Computed values

According to r²SCAN, Ti4RhGa3 (P4/mmm) has an E_f of -0.5 eV/atom.